r²SCAN gives Sc3Cu3SiGe2 (10-10) (P-62m) (slab thickness = 16.7 Å) a DOS near EF (about ±0.2 eV) of 0.247 states/eV per atom.
GAM predicts that Y3Te2Se (1 1 0) (I4/mmm) (slab thickness = 8.9 Å) has a DOS near EF (about ±0.2 eV) of 0.554 states/eV per atom.
GGA-PBEsol predicts that MnFe3Co3 (11-20) (R3m) (slab thickness = 4.9 Å) (remark: doubtful) has a DOS near EF (about ±0.2 eV) of 1.157 states/eV per atom, a spin polarization around the Fermi energy of -43.86 % and a highest spin magnetic moment among all atomic sites of 2.858 μ_B.
HSE predicts that BaCa2Sn (0 0 1) (Cmcm) (slab thickness = 18.0 Å) has a DOS near EF (about ±0.2 eV) of 0.646 states/eV per atom.
HSE03+SOC gives NiSbAs (1 0 0) (Pmn2_1) (slab thickness = 9.3 Å) a DOS near EF (about ±0.2 eV) of 0.329 states/eV per atom.
GGA-PBEsol gives ScAgGa (P-62m) a DOS near EF (about ±0.2 eV) of 0.468 states/eV per atom.
v2-sregTM gives NbTi5C6 (0 1 0) (C2/m) (slab thickness = 4.6 Å) a DOS near EF (about ±0.2 eV) of 0.541 states/eV per atom.
r²SCAN+rVV10 gives PdGeBi (C2/m) a DOS near EF (about ±0.2 eV) of 0.340 states/eV per atom.
PBEsol+SOC predicts that Fe5Ir (1 0 0) (Cmmm) (slab thickness = 4.0 Å) has a DOS near EF (about ±0.2 eV) of 1.156 states/eV per atom, a highest spin magnetic moment among all atomic sites of 2.782 μ_B and a highest atom-resolved orbital moment mL in absolute value of 0.083 μ_B.
r²SCAN gives NbRu5 (Cmmm) a DOS near EF (about ±0.2 eV) of 0.993 states/eV per atom.
GGA-PBEsol predicts that W2CoPt (1 0 0) (I4/mmm) (slab thickness = 3.8 Å) has a DOS near EF (about ±0.2 eV) of 1.021 states/eV per atom.
vdW-DF3-opt1 gives the (010) surface of LaScC (Pmmn) (4.6 Å film) a DOS near EF (about ±0.2 eV) of 1.291 states/eV per atom.
GGA-PBEsol predicts that the (001) surface of YRuO4 (P21/c) (7.2 Å film) has a DOS near EF (about ±0.2 eV) of 0.407 states/eV per atom.
HSE predicts that the (100) surface of RbAgInCl6 (C2) (3.5 Å film) has a DOS near EF (about ±0.2 eV) of 0.324 states/eV per atom.
HSE gives LaCoSb2 (1 0 1) (P4/nmm) (slab thickness = 11.9 Å) a DOS near EF (about ±0.2 eV) of 0.260 states/eV per atom, a spin polarization around the Fermi energy of -8.72 % and a highest spin magnetic moment among all atomic sites of 1.939 μ_B.
r²SCAN-L gives CaAuBi2 (P4/nmm) a DOS near EF (about ±0.2 eV) of 0.528 states/eV per atom.